DFT results

According to r2SCAN ΔSCF on r2SCAN+rVV10 geometries, an O atom (in C10H11HfO; bonded to H and Hf; accepting an H bond from O, donating an H bond to O) of the adsorbed product of the step O-Hf(C5H5)2Cl* + H2O → O-Hf(C5H5)2(OH)* + HCl (earlier: HfCp2Cl2 binds at O-H and loses Cl as HCl) on α-cristobalite SiO₂ (101) with silanol number αOH = 4.9 nm⁻² (single silanols) (areal coverage of 0.61 per square nanometer) (remark: its lab check passed, but had no case like this; the product may have lower forms) has a core-level O 1s binding energy (from the vacuum level of the adsorbate-free surface, calibrated to one measured line) of 536.86 eV, a core-level O 1s binding-energy shift (relative to the substrate's own line) of -1.11 eV, an initial-state part of the O 1s shift (relative to the substrate's own line) of -0.68 eV and a final-state (screening) part of the O 1s shift (relative to the substrate's own line) of -0.43 eV.